Computed values

| crystal | case | theory | remark | result |
|---|---|---|---|---|
| V_O-2H complex in a-In<sub>2</sub>O<sub>3</sub> | mean value over the sites | DD-PBE0 | a learned potential made the glass; not checked against measurements; in r2SCAN it would probably ionise first at some sites | lowest single-hop barrier (charge 0, from two H on metals to one H on metal and a hydroxyl) 1.21 eV; lowest single-hop barrier (charge 0, H moves among the metals) 0.70 eV |
| oxygen vacancy (V_O) in amorphous indium gallium zinc oxide with In:Ga:Zn = 2:1:1 | mean value over the sites | hybrid DFT (HSE06) | a learned potential made the glass; not checked against measurements | lowest single-hop barrier (charge +2, the vacancy moves) 0.63 eV |